Simulation summary

[GGA-PBEsol] BaHBr2 (space group P2/m) (remark: doubtful): effective mass of electrons = 0.52 mₑ
[r2SCAN meta-GGA] MnNaCs2H6 (space group P-3m1, No. 164): effective mass of electrons = 1.47 mₑ
[DFT-LDA] Ca2Ge3O8 (space group C2/m): effective mass of electrons = 0.38 mₑ
[r²SCAN+D3(BJ)] ordered WS1.5Te0.5 (space group C2/m, No. 12), freestanding sheet, 3 layers: effective mass of electrons = 0.54 mₑ
[r²SCAN+rVV10] SnCdRb2Cl6 (space group R-3, No. 148): effective mass of electrons = 0.40 mₑ
[r2SCAN meta-GGA] Rb2CdSbH (space group P21/m): effective mass of electrons = 0.23 mₑ
[vdW-DF-C09] NaAgCd2In2S6 (space group Pm): effective mass of electrons = 0.13 mₑ
[r2SCAN meta-GGA] Ga5InP2As4 (space group Pm, No. 6): effective mass of electrons = 0.07 mₑ
[HSE12s] Rb2MgCdF6 (space group Fm-3m): effective mass of electrons = 0.54 mₑ
[sX-LDA] PtSnO4 (space group C2/m, No. 12): effective mass of electrons = 0.87 mₑ
[rev-vdW-DF2] Al2TeSeS3 (space group Cm, No. 8): effective mass of electrons = 0.24 mₑ
[DFT-LDA] GaZn2PN4 (space group Pmn2_1, No. 31): effective mass of electrons = 0.32 mₑ
[SOGGA] Sr2AsBr (space group I4_1/amd, No. 141): effective mass of electrons = 0.35 mₑ
[WC] ordered Mg0.125Cd0.625Hg0.25Se (space group Cm, No. 8) (remark: doubtful: the gap is so narrow that the bands may be inverted): effective mass of electrons = 0.03 mₑ
[r²SCAN+D3(BJ)] GaS2 (space group P-1, No. 2), freestanding sheet, 2 layers: effective mass of electrons = 0.36 mₑ
[mBJ] ordered Mg0.5Zn0.5CN2 (space group P2/m, No. 10): effective mass of electrons = 0.69 mₑ
[HISS] In4GaPSb4 (space group Cm): effective mass of electrons = 0.04 mₑ
[rSCAN] ordered InSe0.5S0.5, freestanding sheet: effective mass of electrons = 0.22 mₑ
[optB86b-vdW] ordered AlP0.4As0.2Sb0.4 (space group Imm2, No. 44): effective mass of electrons = 0.35 mₑ
[mBEEF] Pb2SrTe2Se (space group C2, No. 5): effective mass of electrons = 0.20 mₑ
[rVV10] gallium monochloride (GaCl) (space group C2/m, No. 12), freestanding sheet, 1 layer: effective mass of electrons = 0.05 mₑ
[r²SCAN+rVV10] ZnSrOTe (space group Cmc2_1, No. 36): effective mass of electrons = 0.22 mₑ
[OFR2] SnAu2SrSe4 (space group I222, No. 23) (remark: doubtful): effective mass of electrons = 0.51 mₑ
[HSE06 hybrid DFT] TlLi2ICl2 (space group I-42m, No. 121): effective mass of electrons = 0.56 mₑ
[r²SCAN+D3(BJ)] ordered SnS0.5Se1.5 (space group Cm, No. 8) (remark: doubtful): effective mass of electrons = 0.35 mₑ
[r2SCAN meta-GGA] ordered Zn0.4Cd0.6Se0.2Te0.8 (space group P1, No. 1): effective mass of electrons = 0.10 mₑ
[DFT-LDA] AuAgSrSiTe3Se (space group P1, No. 1): effective mass of electrons = 0.40 mₑ
[r2SCAN meta-GGA] Hg4Cd2S5Te (space group P3, No. 143) (remark: doubtful: the gap is so narrow that the bands may be inverted): effective mass of electrons = 0.04 mₑ
[MS0] Cs2Ca2H2ClF3 (space group Fmmm): effective mass of electrons = 0.62 mₑ
[GLLB-SC] MgZnCdSe2Te (space group Cmc21): effective mass of electrons = 0.15 mₑ
[r²SCAN+D3(BJ)] Ga2In2BAs5 (space group I-4m2, No. 119) (remark: doubtful: the gap is so narrow that the bands may be inverted): effective mass of electrons = 0.04 mₑ
[GGA-PBEsol] FeFr3F6 (space group Fm-3m, No. 225) (remark: doubtful): effective mass of electrons = 6.39 mₑ